Simulation summary

ordered NI₀.₂₅Br₀.₇₅Cl (No. 2) was studied in HSE06+D3(BJ), where its K_0 equals 6 GPa.
Within PET-OMat-S (machine-learned potential), Cu₂HgSiSTe₃ (No. 8) is found to have a K_0 of 49 GPa.
Within PET-MAD-S 1.6 (machine-learned potential), GaAl3SbAs3 (Pmm2) is found to have a K_0 of 62 GPa.
Within GFN1-xTB (tight binding), ordered Al₀.₈Ga₀.₂As (No. 44) is found to have a K_0 of 65 GPa.
Within HSE12s, LaLu₂Cu (No. 99) is found to have a K_0 of 45 GPa.
Ta₂WVC₄ (No. 65) was studied in MACE-MPA-0 (machine-learned potential), where its K_0 equals 353 GPa.
Y₂ScNiCu₂Al₃ (No. 38) was studied in DFT (PBEsol), where its K_0 equals 97 GPa.
Ni₂AgSn (No. 63) was studied in DFT (PBEsol), where its K_0 equals 152 GPa.
Within hybrid DFT (HSE06), BaAg₄La (No. 216) is found to have a K_0 of 46 GPa.
Within PET-OMat-S (machine-learned potential), Hf₂V₃Mn (No. 166) is found to have a K_0 of 154 GPa.
W₅Au (No. 65) was studied in PET-MAD-S 1.6 (machine-learned potential), where its K_0 equals 260 GPa.
Within SevenNet-0 (machine-learned potential), Mn₃FeAl₄ (No. 123) is found to have a K_0 of 146 GPa.
NbFe₄ (No. 139) was studied in DFT (PBEsol), where its K_0 equals 210 GPa.
ordered Hf₀.₅Zr₀.₅B₂ (No. 71) was studied in DFT (PBEsol), where its K_0 equals 256 GPa.
Within MACE-MPA-0 (machine-learned potential), TiMo₂Cu (No. 216) is found to have a K_0 of 183 GPa.
Within DFT (PBEsol), TiMnGa (No. 107) is found to have a K_0 of 173 GPa.
AgCu₂AsS₄ (No. 31) was studied in MACE-MPA-0 (machine-learned potential), where its K_0 equals 55 GPa.
Within DFT (PBEsol), Zn2Si2PSb3 (C2) is found to have a K_0 of 64 GPa.
Within DFT (PBEsol), BaSr₅S₂Se₄ (No. 12) is found to have a K_0 of 47 GPa.
Within DFT (PBEsol), Cu₂Au₃Sn (No. 12) is found to have a K_0 of 104 GPa.
Within DFT (PBEsol), Cd₆S₅Se (No. 25) is found to have a K_0 of 60 GPa.
Within DFT (PBEsol), Rh2ZnMg (P4/mmm) is found to have a K_0 of 154 GPa.
As measured, BP (F-43m) has a bulk modulus of 169 GPa. zinc-blende BP was studied in AFQMC, where its K_0 equals 170 GPa.
ordered Mg₀.₂Cd₀.₈Se (No. 82) was studied in PET-OMAD-S (machine-learned potential), where its K_0 equals 49 GPa.